Computed values

At the RPA@r2SCAN level, CaRhAs (P-6m2) shows a formation enthalpy of -0.80 eV per atom.
At the HSE06+D3(BJ) level, As2 O1 S1 Se1 (P1, triclinic) (-0.8% biaxial strain in the (010) plane) shows a calculated band gap of 1.26 eV.
According to r²SCAN, Mo3 Ru1 (P4/mmm, tetragonal) (on the lattice of Ta3Ru) has a product of resistivity and electron mean free path in the ab plane of 5.236 10⁻¹⁶ Ω m² and a product of resistivity and electron mean free path along the c direction of 7.707 10⁻¹⁶ Ω m².
According to sX-LDA, Cd3Hg5S6Se2 (P3m1) has a calculated minimum vertical band gap of 0.195 eV.
At the HSE06 level, CaLaRh2 (Fm-3m) shows an elastic stiffness coefficient c44 of 17.30 GPa, a Poisson's ratio (Hill) of 0.397, a longitudinal sound velocity vl (polycrystalline) of 3.787 km/s, a speed of sound (shear waves, polycrystal) of 1.567 km/s and a Debye temperature from elastic wave velocities of 190.6 K.
At the r²SCAN level, Pt1 Ta7 (I4/mmm, tetragonal) (-1.5% uniaxial strain along [100], other dimensions held) shows a mean nearest-neighbor separation of 2.789 Å, a d_min(Pt–first shell) of 2.807 Å and a maximum distance from Pt to its first-shell neighbors of 2.833 Å.
At the HSE06 level, Nb1 Si1 (Fm-3m, cubic) shows a calculated band gap of 0.00 eV.
According to PBEsol, Rb2LaAgI6 (P-3m1) (remark: without LO-TO splitting) has a highest Γ-point phonon frequency of 152 cm-1.
According to PBEsol, Ca1 Se3 Zn2 (P3m1, trigonal) (remark: without LO-TO splitting) has a highest Γ-point phonon frequency of 265 cm-1.
At the HSE06 level, Ti4InAlC2 (P-6m2) shows a N(E) within ~0.2 eV of EF of 0.233 states/eV per atom.
At the r²SCAN level, zinc silicon arsenide (ZnSiAs2) (R3m, rhombohedral) (at 4.5 GPa) (remark: without LO-TO splitting) shows a highest Γ-point phonon frequency of 463 cm-1.
According to PBEsol, Li7 Sb1 (P-6m2, hexagonal) has a V/N of 18.5 Å^3/atom.